GeVO4 (space group I-4) by r2SCAN+U => hydrostatic pressure coefficient of the energy gap 39.7 meV/GPa, calculated band gap volume deformation potential -0.66 eV, calculated aV (lowest direct gap) 0.14 eV, volume scaling exponent of the magnetic moment 0.00, bulk modulus of elasticity 16.7 GPa
Y₂ZrAu₆ intermetallic (space group C2/m) by DFT (r2SCAN) => heat of formation -0.7 eV per atom